First-principles data

cubic Au₇Cu in No. 225 was studied in DFT (r2SCAN), where its distance between nearest gold atoms equals 2.88 Å and its minimum copper–gold bond distance d_min equals 2.88 Å.
rhombohedral Mo₃TaZr₂ in No. 166 was studied in DFT (r2SCAN), where its bulk modulus equals 187 GPa.
triclinic C₂₆H₃₀N₈O₆S₂ in No. 2 was studied in r²SCAN+rVV10 shifted to the HSE06 gap, where its n (λ = 589 nm, E at 14° to b) equals 1.64, its principal refractive index at 589 nm (27° from a) equals 1.83 and its n (λ = 589 nm, E at 27° to c) equals 2.23.
orthorhombic Ag₆In₆Y in No. 71 was studied in DFT (r2SCAN), where its bandwidth of hyperbolic dispersion equals 0.00 eV and its mean imaginary part of the interband dielectric function from 800 to 2500 nm equals 45.
Within DFT (r2SCAN), orthorhombic ordered SrMg₀.₅Zn₂.₅ in No. 63 is found to have a Sr 4d projected DOS at the Fermi level (states/eV per Sr atom) of 1.07 and a Zn 3d projected DOS at the Fermi level (states/eV per Zn atom) of 0.006.
Within DFT (r2SCAN), tetragonal Mg₂Sr₃Zn in No. 123 is found to have a modulus of rigidity (G) of 13.9 GPa, a modulus of elasticity in tension of 34.6 GPa, a negative ratio of transverse to axial strain of 0.24, a calculated density of 3.05 g/cm^3, a bulk modulus (K) of 22.6 GPa and a universal anisotropic index of 1.4.
monoclinic CaNa₂O₆Pd₂ in No. 12 was studied in DFT (r2SCAN), where its Pd 4d orbital occupancy per atom equals 7.9, its normalized first moment of the occupied Pd 4d projected density of states about the VBM equals -3.84 eV, its O 2p orbital occupancy per atom equals 5.0 and its normalized first moment of the occupied O 2p projected density of states about the VBM equals -2.76 eV.
trigonal Ga₂MgPd₂Y in No. 164 was studied in DFT (r2SCAN), where its minimum palladium–gallium bond distance d_min equals 2.52 Å, its minimum magnesium–palladium bond distance d_min equals 2.85 Å and its minimum yttrium–gallium bond distance d_min equals 3.15 Å.
triclinic Cl₈KLiNp₂ in No. 2 was studied in r²SCAN+rVV10 shifted to the HSE06 gap, where its direct-transition absorption onset at α = 1 × 10⁴ cm⁻¹ equals 3.41 eV, its calculated absorption onset relative to the band gap equals 0.07 eV, its direct-transition absorption onset at α = 10 × 10⁴ cm⁻¹ equals 3.87 eV, its direct-transition absorption coefficient α(589 nm) equals 0.00 per μm and its η_max of an ideal 0.5 μm thick solar cell (direct transitions only) equals 1.6 %.
Within DFT (r2SCAN), Ba6Ga2Sb in Immm is found to have a volume per atom of 43.5 Å3/atom.
Within r²SCAN+U, Sr2GdWO6 in C2/m is found to have a Curie–Weiss temperature of -5.7 K.
Within DFT (r2SCAN), SrPd4Sn2 in I4/mcm is found to have a modulus of rigidity (G) of 23.7 GPa, a modulus of elasticity in tension of 66.2 GPa, a negative ratio of transverse to axial strain of 0.40, a calculated density of 8.81 g/cm^3, a bulk modulus (K) of 108 GPa and a universal anisotropic index of 0.45.